Calculated properties

PBEsol run on CoNi3 (Imm2), (100) surface, 4.9 Å film finished: surface formation energy = 2.81 J m-2
HSE06 run on tetragonal Fe₅Al₄Si(1 1 0) slab (No. 123), 4.0 Å slab (remark: doubtful: it includes the strain energy of another functional's geometry) finished: surface formation energy = 0.91 J m-2
PBEsol run on rhombohedral Fe₆Co(0001) slab (No. 166), 17.0 Å slab finished: surface formation energy = 3.17 J m-2
HSE06 run on Ag5BiTe6 (C2/m), (010) surface, 6.2 Å film (remark: doubtful: it includes the strain energy of another functional's geometry) finished: surface formation energy = 0.36 J m-2
HSE06 run on tetragonal ZrTiAg(1 1 0) slab (No. 107), 8.7 Å slab (remark: doubtful: it includes the strain energy of another functional's geometry) finished: surface formation energy = 1.97 J m-2
HISS run on trigonal GaAl₃P₂As₂(112̄0) slab (No. 156), 3.9 Å slab (remark: doubtful: it includes the strain energy of another functional's geometry) finished: surface formation energy = 0.71 J m-2
EAM (force field) run on Ti3MoPt (Cmcm), (110) surface, 8.5 Å film finished: surface formation energy = 1.84 J m-2
MACE-MPA-0 (machine-learned potential) run on Mg2Zn2Se3Te (Cm), (010) surface, 6.3 Å film finished: surface formation energy = 0.35 J m-2
r2SCAN run on orthorhombic H₂MnOCl₂(1 0 0) slab (No. 62), 13.3 Å slab finished: surface formation energy = 0.23 J m-2
HSEsol run on SrPdAl3 (I4mm), (100) surface, 8.7 Å film (remark: doubtful: it includes the strain energy of another functional's geometry) finished: surface formation energy = 1.13 J m-2
optPBE-vdW run on Na5BrI4 (I4/mmm), (001) surface, 15.8 Å film (remark: doubtful: it includes the strain energy of another functional's geometry) finished: surface formation energy = 0.20 J m-2
r2SCAN+D3(BJ) run on Ca5PdAg4 (P4/mmm), (101) surface, 7.1 Å film (remark: doubtful: it includes the strain energy of another functional's geometry) finished: surface formation energy = 0.93 J m-2